Simulation summary

We ran ωB97M-V//ωB97X-D3(BJ) on gaseous VCl3(NMe2) (name: trichloro(dimethylamido)vanadium) (remark: not checked against measurements) and found that its vertical electron affinity is 2.54 eV and its adiabatic electron affinity is 3.11 eV.
We ran PBE0-D3(BJ)//ωB97X-D3(BJ) on gaseous MoClI (name: chloroiodomolybdenum) (remark: not checked against measurements; probably a little low, as the bonds to iodine come out too short) and found that its vertical electron affinity is 1.95 eV and its anion vertical detachment energy is 2.83 eV.
When gaseous IrHCl (name: chlorohydridoiridium) is calculated with ωB97M-V//ωB97X-D3(BJ) (remark: not checked against measurements; not a one-electron transition, so may not be a spectrum's first strong band), the vertical electron affinity is 1.60 eV.
When gaseous FeBr(CO)4 (name: bromotetracarbonyliron) is calculated with r2SCAN-D4//ωB97X-D3(BJ) (remark: not checked against measurements; the double hybrid and the other functionals disagree), the vertical electron affinity is 2.05 eV, the adiabatic electron affinity is 2.88 eV and the anion vertical detachment energy is 3.54 eV.
We ran ωB97M-V//ωB97X-D3(BJ) on gaseous In(NMe2)2 (name: bis(dimethylamido)indium) (remark: not checked against measurements) and found that its vertical electron affinity is 1.59 eV, its adiabatic electron affinity is 2.05 eV and its anion vertical detachment energy is 2.31 eV.
We ran ωB97M-V//ωB97X-D3(BJ) on gaseous Si(SiCl3)Cl (name: chloro(trichlorosilyl)silicon) (remark: not checked against measurements) and found that its vertical electron affinity is 1.83 eV, its adiabatic electron affinity is 2.24 eV and its anion vertical detachment energy is 2.52 eV.
When gaseous YH2 (name: yttrium dihydride) is calculated with CCSD(T)//ωB97X-D3(BJ) (remark: not checked against measurements; spin-contaminated), the vertical electron affinity is 0.98 eV, the adiabatic electron affinity is 1.05 eV and the anion vertical detachment energy is 1.06 eV.
We ran B2GP-PLYP-D3(BJ)//ωB97X-D3(BJ) on gaseous PbI2 (name: lead diiodide) (remark: not checked against measurements; probably a little low, as the bonds to iodine come out too short) and found that its vertical electron affinity is 1.62 eV and its anion vertical detachment energy is 1.92 eV.
When gaseous Ta(NMe2) (name: (dimethylamido)tantalum) is calculated with PBE0-D3(BJ)//ωB97X-D3(BJ) (remark: not checked against measurements), the vertical electron affinity is 0.21 eV, the adiabatic electron affinity is 0.27 eV and the anion vertical detachment energy is 0.34 eV.
When gaseous BH2Br (name: bromoborane) is calculated with r2SCAN-D4//ωB97X-D3(BJ) (remark: not checked against measurements), the vertical electron affinity is 0.25 eV, the adiabatic electron affinity is 0.47 eV and the anion vertical detachment energy is 0.99 eV.
We ran B2GP-PLYP-D3(BJ)//ωB97X-D3(BJ) on gaseous Nb(NH2) (name: amidoniobium) (remark: not checked against measurements; spin-contaminated) and found that its vertical electron affinity is 0.49 eV, its adiabatic electron affinity is 0.51 eV and its anion vertical detachment energy is 0.52 eV.
When gaseous RhI3 (name: rhodium triiodide) is calculated with B2GP-PLYP-D3(BJ)//ωB97X-D3(BJ) (remark: not checked against measurements; a ground state's spin is unsure; probably a little low, as the bonds to iodine come out too short), the vertical electron affinity is 2.45 eV.